DFT results

p(2×2) asymmetric-dimer phase of clean Si₀.₅Ge₀.₅(100), C atom (bonded to 3 F and C; one of 2 alike) of intact adsorbed hexafluoroacetylacetone (enol), coverage 0.82 per nm² by PBEsol ΔSCF on r2SCAN+rVV10 geometries (remark: its lab check passed, but had no case like this; one random arrangement of the alloy; less sure, as electrons probably drifted into a level that the hole pulls down) => BE(C 1s) relative to E_vac of the surface prior to adsorption (single-line experimental calibration) 296.56 eV
pristine RuAl (110) facet, C atom (in C4H11NSi; bonded to 2 H, N and C; one of 2 alike) of reacted SiH3(NEt2) (split into C4H11NSi (on Al and Ru) and 2 × H (on Ru)), coverage 1.00 per nm² by RPBE ΔSCF on r2SCAN+rVV10 geometries (remark: its lab check passed, but had no case like this; other products may be lower) => Fermi-referenced C 1s XPS binding energy calibrated to a single measured peak 285.37 eV
bare Mo(110), C atom (in C10H24MoN3; bonded to 3 H and N; one of 2 alike) of reacted Mo(NtBu)2(NMe2)2 (split into C10H24MoN3 (on Mo) and C2H6N (on Mo)), coverage 0.65 per nm² by PBEsol ΔSCF on r2SCAN+rVV10 geometries (remark: its lab check passed, but had no case like this; other products may be lower) => Fermi-referenced C 1s XPS binding energy calibrated to a single measured peak 285.39 eV
bare CoSi2(111), ending in a Si-Co-Si trilayer, C atom (bonded to 3 H and C; one of 2 alike) of intact adsorbed AlMe2(OiPr), coverage 0.91 per nm² by RPBE ΔSCF on r2SCAN+rVV10 geometries (remark: its lab check passed, but had no case like this; at best metastable, as a reacted form is lower) => Fermi-referenced C 1s XPS binding energy calibrated to a single measured peak 284.70 eV